Simulation summary

Ba₃MoO₆ (C2/m, no. 12) was studied in HSE06, where its calculated E_g equals 3.3 eV.
barium aluminum niobate (P4/mmm, no. 123) was studied in HSE12, where its calculated E_g equals 2.2 eV.
Within HSE06+D3(BJ), Sb₄Se₄BrCl₃ (Cm, no. 8) is found to have a calculated E_g of 1.4 eV.
Within HISS, Sr4Pt (P2/m) is found to have a calculated E_g of 0.0 eV.
Within HSE06, Ca₂LaTaO₆ (C2/m, no. 12) is found to have a calculated E_g of 4.9 eV.
Within HSE06, Ca₂HfZrSbP₃ (Pm, no. 6) (-0.5% (001) biaxial strain) is found to have a calculated E_g of 0.0 eV.
BaSrTiTe4 (P21/m) was studied in GW (G₀W₀@r²SCAN), where its calculated E_g equals 2.4 eV.
Within GW (G₀W₀@r²SCAN), MgHg₂Se₃ (P6₃mc, no. 186) (same cell size and shape as MgCd₂Se₃) is found to have a calculated E_g of 0.6 eV.